Calculated properties

crystal; system; method; remark; principal ¹⁷⁷Hf hyperfine value (smallest in size) [MHz]; principal ¹⁷⁷Hf hyperfine value (middle in size) [MHz]; principal ¹⁷⁷Hf hyperfine value (largest in size) [MHz]
m-hafnium dioxide; oxygen-site fluorine adjacent to oxygen-site fluorine, charge -1, spin 1/2, on the O site with 3 Hf at a mean 2.08 Å and the O site with 3 Hf at a mean 2.08 Å, about C1 symmetry, nucleus: Hf with 5 O at 2.05 to 2.60 Å and 1 F at 2.23 Å, with the most spin; hybrid DFT (HSE06); "hardly checked against measurements for such a metal; the orbital term is left out, and may be large; the isotropic part lacks core polarization"; 125; 139; 149